DFT results

1. orthorhombic Mn₂Al₂SiGe (No. 74): SevenNet-l3i5 (machine-learned potential) bulk modulus 143 GPa
2. tetragonal AlGa₂PAs₂ (No. 119): HLE17 theoretical smallest direct gap 1.595 eV
3. trigonal AgGaPH (No. 156), using the KGaPH cell parameters: GW (G0W0 from HSE06) theoretical smallest direct gap 1.737 eV
4. tetragonal Cs₅AgCl₄ (No. 139), under uniaxial strain of +1.6% in the [001] direction, other dimensions fixed: r2SCAN meta-GGA lowest optical phonon at the zone centre (negative if imaginary) 15.75 cm⁻¹